Computed values

Y4Bi2S9 [P-3c1] was studied in r2SCAN+rVV10, where its mean Bader charge (Y) equals 2.05 e, its mean Bader charge (Bi) equals 1.45 e and its mean Bader charge (S) equals -1.23 e.
Within DFT (r2SCAN), Ta₅Sb [Cmmm, orthorhombic] is found to have a mean Bader charge (Ta) of 0.20 e and a mean Bader charge (Sb) of -0.99 e.
Au3GeSb [C2/m] was studied in DFT (r2SCAN), where its mean Bader charge (Au) equals -0.36 e, its mean Bader charge (Ge) equals 0.59 e and its mean Bader charge (Sb) equals 0.48 e.
Within DFT (r2SCAN), CuLaAsO [P4/nmm, tetragonal] is found to have a mean Bader charge (La) of 2.00 e, a mean Bader charge (Cu) of 0.18 e, a mean Bader charge (As) of -0.84 e and a mean Bader charge (O) of -1.35 e.
Within DFT (r2SCAN), Al₃Cu₂Zr₂ [Cmcm, orthorhombic] is found to have a mean Bader charge (Zr) of 1.31 e, a mean Bader charge (Cu) of -1.47 e and a mean Bader charge (Al) of 0.11 e.
Within r2SCAN+rVV10, C₁₆H₁₂CdN₁₀O₆ [P1̄, triclinic] is found to have a mean Bader charge (Cd) of 1.42 e, a mean Bader charge (C) of 0.60 e, a mean Bader charge (O) of -0.53 e, a mean Bader charge (N) of -0.93 e and a mean Bader charge (H) of 0.12 e.
Within DFT (r2SCAN), YPt2Ag [I4/mmm] is found to have a mean Bader charge (Y) of 1.80 e, a mean Bader charge (Pt) of -0.87 e and a mean Bader charge (Ag) of -0.05 e.
ScBiO₃ [Pcca, orthorhombic] was studied in DFT (r2SCAN), where its mean Bader charge (Bi) equals 1.90 e, its mean Bader charge (Sc) equals 2.06 e and its mean Bader charge (O) equals -1.32 e.
InPt₃Rh [Cmcm, orthorhombic] was studied in DFT (r2SCAN), where its mean Bader charge (Rh) equals -0.05 e, its mean Bader charge (Pt) equals -0.34 e and its mean Bader charge (In) equals 1.05 e.
Within DFT (r2SCAN), RuCoMnNb [F4̄3m, cubic] is found to have a mean Bader charge (Nb) of 1.17 e, a mean Bader charge (Mn) of 0.54 e, a mean Bader charge (Co) of -0.50 e and a mean Bader charge (Ru) of -1.21 e.
Mo₂Hf₂C₃ [C2/m, monoclinic] was studied in DFT (r2SCAN), where its mean Bader charge (Hf) equals 1.89 e, its mean Bader charge (Mo) equals 0.85 e and its mean Bader charge (C) equals -1.82 e.
Within DFT (r2SCAN), RhYLa₂O₆ [P2₁/c, monoclinic] is found to have a mean Bader charge (La) of 2.13 e, a mean Bader charge (Y) of 2.15 e, a mean Bader charge (Rh) of 1.35 e and a mean Bader charge (O) of -1.29 e.